monoclinic ordered MnCo4Al0.5In2.5 (No. 10) / DFT (r2SCAN) / net moment: 0.9 μB per atom